Simulation summary

r2SCAN+rVV10 gives a ferroelectric Pca2_1 HfO$_{2}$(001) film sandwiched between N-terminated NbN(111) electrodes under short-circuit conditions (8 cation planes thick, rock-salt NbN strained to fit the film, abrupt single-domain model, polarization counted from cubic fluorite) (remark: the same calculation in HSE06 missed its lab check; an electrode reconstructed) an E$_{F}$ − E$_{V}$ at the interface that the polarisation points towards of 0.70 eV.

r2SCAN+rVV10 predicts that a shorted metal-ferroelectric-metal structure of Pca2_1 HfO$_{2}$(001) with Pt(111) as top and bottom electrodes (8 cation planes thick, fcc Pt strained to fit the film, abrupt single-domain model, polarization counted from cubic fluorite) (remark: the same calculation in HSE06 missed its lab check; the electrode is strained by up to 6.2%; an electrode reconstructed) has an E$_{F}$ − E$_{V}$ at the interface that the polarisation points towards of 1.46 eV.